- molybdenum thermal ALD on Mo(110), precursor Mo(CH2CHCH2)4, second reactant O3, third reactant H2, doses: 10 Pa for 2 s then 100 Pa for 10 s then 100 Pa for 10 s, with 5 s purges: a mean-field microkinetic model on optB88-vdW//rev-vdW-DF2 (worse than guessing on published processes) (remark: this model missed its lab check; the precursor already loosens a ligand as it lands; the model has no sink for the precursor's carbon, so any that stays limits growth; saturation is unsure, as dense layers rebuild the surface; self-limited growth) net Mo gain per ALD cycle at a substrate temperature of 400 °C 1.2 atoms/nm²